Simulation summary

Crystal, Space group, Case, Theory, Result
Rh2SbTe6, No. 12, nonmagnetic calculation, r²SCAN+rVV10, density 7.67 g/cc; cohesive energy per atom 3.60 eV atom⁻¹; DOS at the Fermi level 0.341 per eV per atom
Co2GeTe5, No. 14, -, r²SCAN+rVV10, density 7.73 g/cc; formation energy with respect to competing phases 195 meV/atom; cohesive energy per atom 3.29 eV atom⁻¹; DOS at the Fermi level 0.48 per eV per atom